Relaxed structures from a DFT study of these cases:
- the reaction Ti(dmae)* + Hdmae(g) → Ti(dmae)2* + H* (on O) (dmae = 2-dimethylaminoethoxide) at a top Ti atom (originally bonded to 5 O) on bare rutile TiO2(110)
- a top Ti atom (originally bonded to 5 O) carrying 1 dmae (the surface has 1 H on its O atoms; dmae = 2-dimethylaminoethoxide) on bare rutile TiO2(110)
- a top Ti atom (originally bonded to 5 O) carrying 2 dmae (the surface has 2 H on its O atoms; dmae = 2-dimethylaminoethoxide) on bare rutile TiO2(110)

They can include metastable forms and reference structures, such as a clean host or a free molecule. Learned potentials proposed many of the starting structures, and made any amorphous part.

A slab (C8H34N2O80Ti36), relaxed in r2SCAN+rVV10 with the first 54 atoms held:
160
Lattice="10.9719 0 0 3.3121 10.4601 0 0 0 30" pbc="T T F"
H 0.693 0.504 6
H 3.074 2.247 6
H 5.455 3.991 6
H 7.835 5.734 6
H 10.216 7.477 6
H 12.597 9.221 6
H 6.201 1.511 6.433
O 2.484 1.582 6.391
O 4.865 3.325 6.391
H 8.581 3.255 6.433
H 10.962 4.998 6.433
O 7.245 5.068 6.391
H 2.371 6.741 6.433
O 9.626 6.812 6.391
H 4.751 8.485 6.433
O 12.007 8.555 6.391
H 7.132 10.228 6.433
O 3.415 10.299 6.391
O 6.676 0.872 7.001
O 9.057 2.615 7.001
O 11.438 4.358 7.001
O 2.846 6.102 7.001
O 5.227 7.845 7.001
O 7.608 9.588 7.001
Ti 0 0 8.27
Ti 5.486 0 8.27
O 9.032 0.152 8.27
O 4.321 1.591 8.27
Ti 2.381 1.743 8.27
Ti 7.867 1.743 8.27
O 11.413 1.895 8.27
O 6.701 3.335 8.27
Ti 4.761 3.487 8.27
Ti 10.247 3.487 8.27
O 2.821 3.639 8.27
O 9.082 5.078 8.27
Ti 1.656 5.23 8.27
Ti 7.142 5.23 8.27
O 5.202 5.382 8.27
O 11.463 6.821 8.27
Ti 4.037 6.973 8.27
Ti 9.523 6.973 8.27
O 7.583 7.125 8.27
O 2.871 8.565 8.27
Ti 6.417 8.717 8.27
Ti 11.903 8.717 8.27
O 9.963 8.869 8.27
O 5.252 10.308 8.27
O 6.676 0.872 9.538
O 9.057 2.615 9.538
O 11.438 4.358 9.538
O 2.846 6.102 9.538
O 5.227 7.845 9.538
O 7.608 9.588 9.538
O 2.4 1.734 10.305
O 4.779 3.471 10.304
O 7.139 5.199 10.293
O 9.543 6.962 10.284
O 11.946 8.726 10.293
O 3.334 10.456 10.303
Ti 8.328 6.069 11.425
Ti 10.749 7.868 11.425
O 4.754 1.011 11.544
O 11.007 2.459 11.532
O 2.423 4.208 11.537
Ti 5.888 4.294 11.473
O 9.497 4.512 11.545
O 4.802 5.929 11.542
O 11.882 6.265 11.537
O 7.193 7.665 11.524
O 9.577 9.418 11.532
Ti 13.189 9.642 11.474
O 5.68 9.723 11.549
O 8.631 0.706 11.555
Ti 1.289 0.908 11.617
Ti 6.666 0.885 11.607
Ti 3.505 2.566 11.621
Ti 9.088 2.585 11.607
O 7.132 2.763 11.567
Ti 2.847 6.093 11.578
Ti 5.243 7.834 11.578
O 3.301 8.002 11.554
Ti 11.442 4.349 11.66
Ti 7.623 9.578 11.661
O 2.394 1.739 12.816
O 7.171 5.222 12.816
O 9.536 6.969 12.811
O 11.903 8.716 12.816
O 0.017 0.024 12.895
O 4.774 3.452 12.895
O 6.635 0.872 13.527
O 9.133 2.59 13.527
O 11.445 4.35 13.524
O 2.845 6.078 13.489
O 5.264 7.844 13.489
O 7.636 9.57 13.524
Ti 7.143 5.184 14.59
Ti 9.538 6.966 14.588
Ti 11.936 8.744 14.59
Ti 0.094 0.006 14.77
Ti 4.7 3.464 14.771
Ti 5.556 0.022 14.93
O 9.06 0.115 14.917
Ti 7.884 1.734 14.927
O 6.708 3.351 14.913
Ti 10.21 3.448 14.929
O 9.085 5.101 14.935
Ti 1.711 5.287 14.851
O 5.234 5.342 14.858
O 11.451 6.856 14.917
Ti 4.053 6.964 14.897
O 7.628 7.069 14.924
O 2.873 8.584 14.854
Ti 6.393 8.64 14.851
O 9.996 8.824 14.941
O 2.86 3.634 15
O 5.247 10.291 14.997
O 4.273 1.6 15.187
O 11.495 1.865 15.19
Ti 2.397 1.733 15.76
O 6.739 0.811 16.039
O 9.027 2.657 16.038
O 2.838 6.151 16.003
O 5.267 7.775 16.003
O 11.425 4.435 16.112
O 7.654 9.492 16.113
H 12.001 3.833 16.721
H 7.078 10.093 16.721
H 6.993 4.497 17.099
H 12.087 9.425 17.099
H 5.73 5.778 17.203
H 13.351 8.146 17.202
O 2.829 0.59 17.263
O 1.963 2.877 17.264
N 5.036 3.783 17.414
N 14.043 10.142 17.414
C 6.069 4.818 17.591
H 3.46 5.147 17.618
H 4.648 8.779 17.621
C 13.012 9.105 17.59
H 9.224 1.115 17.676
H 6.54 2.347 17.678
H 4.91 1.711 17.848
H 10.853 1.754 17.848
C 10.216 0.9 18.061
C 5.549 2.564 18.062
C 3.838 4.27 18.139
C 4.269 9.657 18.141
C 2.068 0.201 18.383
C 2.725 3.268 18.382
H 6.306 4.935 18.658
H 12.774 8.986 18.657
H 1.651 1.086 18.869
H 3.141 2.383 18.87
H 2.038 3.739 19.098
H 4.161 4.584 19.148
H 6.068 10.192 19.099
H 10.153 0.749 19.15
H 5.61 2.715 19.151
H 3.946 9.344 19.151

A slab (C8H34N2O80Ti36), relaxed in r2SCAN+rVV10 with the first 54 atoms held:
160
Lattice="10.9719 0 0 3.3121 10.4601 0 0 0 30" pbc="T T F"
H 0.693 0.504 6
H 3.074 2.247 6
H 5.455 3.991 6
H 7.835 5.734 6
H 10.216 7.477 6
H 12.597 9.221 6
H 6.201 1.511 6.433
O 2.484 1.582 6.391
O 4.865 3.325 6.391
H 8.581 3.255 6.433
H 10.962 4.998 6.433
O 7.245 5.068 6.391
H 2.371 6.741 6.433
O 9.626 6.812 6.391
H 4.751 8.485 6.433
O 12.007 8.555 6.391
H 7.132 10.228 6.433
O 3.415 10.299 6.391
O 6.676 0.872 7.001
O 9.057 2.615 7.001
O 11.438 4.358 7.001
O 2.846 6.102 7.001
O 5.227 7.845 7.001
O 7.608 9.588 7.001
Ti 0 0 8.27
Ti 5.486 0 8.27
O 9.032 0.152 8.27
O 4.321 1.591 8.27
Ti 2.381 1.743 8.27
Ti 7.867 1.743 8.27
O 11.413 1.895 8.27
O 6.701 3.335 8.27
Ti 4.761 3.487 8.27
Ti 10.247 3.487 8.27
O 2.821 3.639 8.27
O 9.082 5.078 8.27
Ti 1.656 5.23 8.27
Ti 7.142 5.23 8.27
O 5.202 5.382 8.27
O 11.463 6.821 8.27
Ti 4.037 6.973 8.27
Ti 9.523 6.973 8.27
O 7.583 7.125 8.27
O 2.871 8.565 8.27
Ti 6.417 8.717 8.27
Ti 11.903 8.717 8.27
O 9.963 8.869 8.27
O 5.252 10.308 8.27
O 6.676 0.872 9.538
O 9.057 2.615 9.538
O 11.438 4.358 9.538
O 2.846 6.102 9.538
O 5.227 7.845 9.538
O 7.608 9.588 9.538
O 2.4 1.731 10.306
O 4.779 3.47 10.302
O 7.142 5.2 10.293
O 9.546 6.962 10.286
O 11.947 8.724 10.294
O 3.336 10.455 10.305
Ti 8.334 6.072 11.428
Ti 10.754 7.867 11.43
O 8.631 0.705 11.55
O 4.755 1.012 11.547
O 11.006 2.455 11.532
O 2.426 4.207 11.533
Ti 5.895 4.3 11.462
O 9.497 4.513 11.546
O 4.803 5.927 11.539
O 11.884 6.265 11.543
O 7.193 7.663 11.524
O 9.579 9.417 11.532
Ti 13.189 9.641 11.471
Ti 1.286 0.907 11.626
Ti 6.669 0.883 11.612
Ti 3.504 2.561 11.607
Ti 9.087 2.586 11.604
O 7.128 2.763 11.564
Ti 2.852 6.091 11.591
Ti 5.242 7.837 11.585
O 3.301 8 11.559
O 5.679 9.722 11.555
Ti 11.446 4.348 11.658
Ti 7.627 9.575 11.662
O 2.396 1.744 12.815
O 7.166 5.222 12.815
O 9.535 6.971 12.814
O 11.905 8.717 12.819
O 0.015 0.02 12.896
O 4.773 3.459 12.895
O 6.647 0.867 13.529
O 9.117 2.586 13.518
O 11.454 4.345 13.514
O 2.855 6.068 13.502
O 5.266 7.828 13.496
O 7.64 9.566 13.52
Ti 7.152 5.182 14.588
Ti 9.538 6.97 14.593
Ti 11.945 8.739 14.595
Ti 4.717 3.456 14.746
Ti 0.106 0.003 14.77
Ti 5.555 0.018 14.93
O 9.065 0.107 14.938
Ti 7.889 1.722 14.938
O 6.709 3.353 14.927
Ti 10.209 3.444 14.906
O 9.083 5.099 14.925
Ti 1.709 5.284 14.869
O 5.246 5.338 14.904
O 11.453 6.851 14.922
Ti 4.06 6.951 14.92
O 7.628 7.066 14.933
O 2.874 8.577 14.864
Ti 6.392 8.64 14.855
O 10 8.821 14.944
O 2.87 3.626 15.028
O 5.258 10.3 14.978
O 4.287 1.604 15.161
O 11.49 1.863 15.158
Ti 2.404 1.752 15.732
O 6.729 0.813 16.046
O 9.043 2.644 16.029
O 2.839 6.133 16.023
O 5.257 7.802 16.011
O 11.41 4.423 16.089
O 7.656 9.492 16.104
H 11.954 3.733 16.674
H 7.082 10.116 16.708
O 2.873 0.614 17.225
O 1.854 2.846 17.246
H 12.191 9.381 17.154
H 6.007 5.612 17.343
H 13.49 8.146 17.267
H 7.125 3.505 17.42
N 14.12 10.162 17.468
N 5.037 3.759 17.613
H 9.263 1.104 17.692
H 4.291 5.739 17.681
H 4.744 8.833 17.72
C 13.123 9.095 17.652
H 6.232 2.033 17.794
H 10.877 1.776 17.892
H 2.543 4.668 17.884
C 5.191 5.184 17.926
C 6.294 3.099 17.994
C 10.252 0.911 18.097
C 2.565 3.62 18.203
C 4.357 9.726 18.209
C 2.16 0.282 18.39
H 4.062 2.101 18.412
C 3.992 3.185 18.482
H 12.888 8.977 18.72
H 1.775 1.197 18.85
H 5.428 5.314 18.994
H 6.497 3.262 19.065
H 2.003 3.551 19.144
H 6.182 10.293 19.097
H 10.172 0.765 19.186
H 4.044 9.449 19.231
H 4.223 3.464 19.525

A slab (C8H34N2O80Ti36), relaxed in r2SCAN+rVV10 with the first 54 atoms held:
160
Lattice="10.9719 0 0 3.3121 10.4601 0 0 0 30" pbc="T T F"
H 0.693 0.504 6
H 3.074 2.247 6
H 5.455 3.991 6
H 7.835 5.734 6
H 10.216 7.477 6
H 12.597 9.221 6
H 6.201 1.511 6.433
O 2.484 1.582 6.391
O 4.865 3.325 6.391
H 8.581 3.255 6.433
H 10.962 4.998 6.433
O 7.245 5.068 6.391
H 2.371 6.741 6.433
O 9.626 6.812 6.391
H 4.751 8.485 6.433
O 12.007 8.555 6.391
H 7.132 10.228 6.433
O 3.415 10.299 6.391
O 6.676 0.872 7.001
O 9.057 2.615 7.001
O 11.438 4.358 7.001
O 2.846 6.102 7.001
O 5.227 7.845 7.001
O 7.608 9.588 7.001
Ti 0 0 8.27
Ti 5.486 0 8.27
O 9.032 0.152 8.27
O 4.321 1.591 8.27
Ti 2.381 1.743 8.27
Ti 7.867 1.743 8.27
O 11.413 1.895 8.27
O 6.701 3.335 8.27
Ti 4.761 3.487 8.27
Ti 10.247 3.487 8.27
O 2.821 3.639 8.27
O 9.082 5.078 8.27
Ti 1.656 5.23 8.27
Ti 7.142 5.23 8.27
O 5.202 5.382 8.27
O 11.463 6.821 8.27
Ti 4.037 6.973 8.27
Ti 9.523 6.973 8.27
O 7.583 7.125 8.27
O 2.871 8.565 8.27
Ti 6.417 8.717 8.27
Ti 11.903 8.717 8.27
O 9.963 8.869 8.27
O 5.252 10.308 8.27
O 6.676 0.872 9.538
O 9.057 2.615 9.538
O 11.438 4.358 9.538
O 2.846 6.102 9.538
O 5.227 7.845 9.538
O 7.608 9.588 9.538
O 2.4 1.734 10.304
O 4.778 3.471 10.302
O 7.143 5.203 10.293
O 9.543 6.962 10.287
O 11.943 8.723 10.292
O 3.335 10.456 10.301
Ti 8.331 6.071 11.432
Ti 10.742 7.871 11.432
O 4.755 1.016 11.545
O 11.006 2.454 11.533
O 2.426 4.21 11.543
Ti 5.894 4.302 11.46
O 9.496 4.513 11.546
O 4.802 5.929 11.539
O 11.883 6.265 11.543
O 7.192 7.666 11.529
O 9.58 9.417 11.533
Ti 13.181 9.637 11.461
O 8.632 0.706 11.554
Ti 1.288 0.911 11.612
Ti 6.666 0.888 11.612
Ti 3.504 2.567 11.615
Ti 9.087 2.586 11.612
O 7.131 2.765 11.566
Ti 2.845 6.097 11.588
Ti 5.241 7.833 11.589
O 3.301 8.002 11.551
O 5.676 9.721 11.554
Ti 11.442 4.351 11.662
Ti 7.622 9.579 11.664
O 2.394 1.739 12.811
O 7.164 5.226 12.816
O 9.537 6.97 12.817
O 11.91 8.712 12.815
O 0.013 0.013 12.89
O 4.777 3.464 12.89
O 6.643 0.869 13.528
O 9.125 2.594 13.528
O 11.438 4.345 13.518
O 2.856 6.096 13.502
O 5.253 7.826 13.502
O 7.642 9.576 13.517
Ti 7.153 5.18 14.59
Ti 9.538 6.967 14.597
Ti 11.925 8.749 14.59
Ti 4.698 3.478 14.744
Ti 3.409 10.451 14.743
Ti 5.546 0.032 14.931
O 9.056 0.113 14.909
Ti 7.883 1.733 14.939
O 6.712 3.353 14.904
Ti 10.216 3.439 14.929
O 2.857 3.627 14.948
O 9.083 5.099 14.944
Ti 1.715 5.288 14.855
O 5.252 5.345 14.925
O 11.45 6.855 14.92
Ti 4.053 6.963 14.941
O 7.629 7.071 14.926
O 2.856 8.581 14.92
Ti 6.39 8.64 14.856
O 9.998 8.827 14.95
O 5.25 10.298 14.944
O 4.283 1.615 15.178
O 11.485 1.851 15.182
Ti 2.396 1.736 15.727
O 6.718 0.832 16.047
O 9.048 2.635 16.047
O 2.842 6.108 16.021
O 5.264 7.819 16.021
O 11.424 4.427 16.101
O 7.653 9.501 16.1
H 12.011 3.809 16.696
H 7.062 10.122 16.694
O 2.813 0.571 17.206
O 1.985 2.895 17.209
H 7.123 3.898 17.346
H 11.957 10.034 17.352
H 5.705 5.791 17.456
H 13.37 8.137 17.456
N 5.029 3.807 17.62
N 14.051 10.119 17.621
H 9.288 1.188 17.654
H 6.486 2.283 17.652
H 3.997 5.643 17.817
H 4.107 8.28 17.818
C 9.383 0.138 17.92
C 6.387 3.332 17.917
C 4.973 5.216 18.022
C 3.131 8.709 18.023
H 0.512 1.503 18.234
H 4.289 1.96 18.231
C 2.159 0.135 18.374
C 2.64 3.326 18.378
C 0.677 0.451 18.467
C 4.123 3.012 18.466
H 2.473 4.405 18.474
H 5.637 9.515 18.464
H 9.162 0.008 18.992
H 6.61 3.464 18.988
H 5.206 5.314 19.095
H 2.898 8.611 19.096
H 2.64 0.603 19.245
H 2.162 2.853 19.248
H 0.396 0.296 19.525
H 4.407 3.166 19.524

A slab (C8H34N2O80Ti36), relaxed in r2SCAN+rVV10 with the first 54 atoms held:
160
Lattice="10.9719 0 0 3.3121 10.4601 0 0 0 30" pbc="T T F"
H 0.693 0.504 6
H 3.074 2.247 6
H 5.455 3.991 6
H 7.835 5.734 6
H 10.216 7.477 6
H 12.597 9.221 6
H 6.201 1.511 6.433
O 2.484 1.582 6.391
O 4.865 3.325 6.391
H 8.581 3.255 6.433
H 10.962 4.998 6.433
O 7.245 5.068 6.391
H 2.371 6.741 6.433
O 9.626 6.812 6.391
H 4.751 8.485 6.433
O 12.007 8.555 6.391
H 7.132 10.228 6.433
O 3.415 10.299 6.391
O 6.676 0.872 7.001
O 9.057 2.615 7.001
O 11.438 4.358 7.001
O 2.846 6.102 7.001
O 5.227 7.845 7.001
O 7.608 9.588 7.001
Ti 0 0 8.27
Ti 5.486 0 8.27
O 9.032 0.152 8.27
O 4.321 1.591 8.27
Ti 2.381 1.743 8.27
Ti 7.867 1.743 8.27
O 11.413 1.895 8.27
O 6.701 3.335 8.27
Ti 4.761 3.487 8.27
Ti 10.247 3.487 8.27
O 2.821 3.639 8.27
O 9.082 5.078 8.27
Ti 1.656 5.23 8.27
Ti 7.142 5.23 8.27
O 5.202 5.382 8.27
O 11.463 6.821 8.27
Ti 4.037 6.973 8.27
Ti 9.523 6.973 8.27
O 7.583 7.125 8.27
O 2.871 8.565 8.27
Ti 6.417 8.717 8.27
Ti 11.903 8.717 8.27
O 9.963 8.869 8.27
O 5.252 10.308 8.27
O 6.676 0.872 9.538
O 9.057 2.615 9.538
O 11.438 4.358 9.538
O 2.846 6.102 9.538
O 5.227 7.845 9.538
O 7.608 9.588 9.538
O 0.041 0.001 10.301
O 2.406 1.735 10.33
O 4.754 3.453 10.311
O 7.15 5.207 10.277
O 9.549 6.964 10.277
O 11.941 8.715 10.29
Ti 8.322 6.066 11.402
Ti 10.756 7.859 11.423
O 8.64 0.705 11.521
O 11.01 2.458 11.541
Ti 5.877 4.273 11.493
O 9.504 4.511 11.531
O 4.806 5.939 11.527
O 11.878 6.255 11.534
O 7.194 7.672 11.514
O 3.303 7.998 11.543
O 9.57 9.411 11.519
Ti 13.196 9.631 11.482
Ti 1.288 0.913 11.551
O 4.75 1.006 11.58
Ti 9.078 2.596 11.581
O 7.131 2.759 11.552
O 2.408 4.192 11.557
Ti 11.451 4.353 11.588
Ti 5.254 7.825 11.564
Ti 7.625 9.585 11.617
O 5.687 9.725 11.561
Ti 6.694 0.86 11.654
Ti 3.57 2.601 11.702
Ti 2.861 6.095 11.652
O 7.182 5.244 12.788
O 9.543 6.973 12.817
O 11.901 8.711 12.819
O 2.376 1.718 12.88
O 4.789 3.5 12.856
O 14.265 10.438 12.87
O 6.726 0.814 13.526
O 9.079 2.591 13.5
O 11.429 4.374 13.518
O 2.84 6.107 13.509
O 5.267 7.821 13.493
O 7.666 9.54 13.531
Ti 7.157 5.217 14.557
Ti 9.554 6.971 14.592
Ti 11.925 8.706 14.599
Ti 3.358 10.454 14.748
O 4.352 1.589 14.809
Ti 7.954 1.76 14.825
O 6.754 3.377 14.842
O 2.836 3.62 14.849
O 5.277 5.39 14.839
Ti 4.133 7.019 14.797
O 11.391 1.834 14.902
O 9.085 5.116 14.936
Ti 12.57 5.143 14.858
O 2.846 8.525 14.895
Ti 6.467 8.684 14.947
O 5.224 10.262 14.857
Ti 8.749 10.43 14.912
O 9.036 0.086 14.973
Ti 2.401 1.73 15.024
Ti 4.8 3.472 14.979
Ti 10.243 3.489 14.959
O 11.472 6.837 14.961
O 7.649 7.085 14.953
O 10.011 8.823 14.982
O 9.013 2.642 16.014
O 11.473 4.317 16.045
O 5.254 7.786 16.008
O 6.675 0.931 16.121
O 2.912 6.048 16.122
O 7.605 9.617 16.062
H 3.397 5.404 16.651
O 2.411 1.577 16.811
O 4.764 3.555 16.777
H 6.506 1.459 16.972
H 2.879 8.267 17.34
H 12.441 9.36 17.279
N 3.333 10.336 17.313
H 5.117 9.258 17.357
H 9.408 1.199 17.583
H 10.988 1.966 17.612
C 13.44 9.208 17.697
C 10.431 1.085 17.922
C 4.665 10.082 17.898
C 2.29 0.818 17.968
H 7.201 4.062 17.968
C 4.593 3.735 18.137
H 3.268 0.391 18.227
H 3.522 3.82 18.377
H 5.077 4.675 18.444
N 6.498 2.168 18.537
H 8.448 2.931 18.452
C 7.443 3.274 18.681
H 1.99 1.493 18.781
H 4.507 1.696 18.772
H 13.341 9.167 18.792
C 5.147 2.562 18.927
H 4.535 9.758 18.945
H 7.894 0.683 19.025
H 10.452 1 19.021
H 6.2 0.201 19.182
C 6.907 1.018 19.339
H 7.421 3.688 19.701
H 5.11 2.824 20
H 6.939 1.259 20.413
